Computed values

Within DFT-r2SCAN, a Ga atom (bonded to 5 O; 3.92 Å from the defect) (the higher in shift of 2 such) at interstitial H (charge -1; as H on metal; nearest metals Ga at 1.7 Å, Zn at 1.9 Å, Ga at 2.4 Å, Ga at 2.6 Å and Ga at 3.2 Å) in a-InGaZnO₄ obtained at a quenching rate of 3 K ps⁻¹ (remark: not checked against measurements; a learned potential made the glass; usually not the lowest form at this charge; without the cell's charged background, about 0.2 eV higher per unit of positive charge; with the core hole its sign may differ) is found to have an initial-state Ga 1s core-level binding energy shift relative to the Ga average in the defect-free film of 0.18 eV and an initial-state gallium 1s core-electron binding energy minus that of the same atom without the defect of -0.06 eV.